{"formula": "ordered In₀.₅Al₀.₅P", "sg": "P4̄m2, no. 115", "case": "Co_In", "xc": "DFT-r2SCAN", "μ_Co in the PAW sphere at defect charge state q = -1 [μ_B]": 2.25, "μ_Co in the PAW sphere at defect charge state q = -2 [μ_B]": 1.75}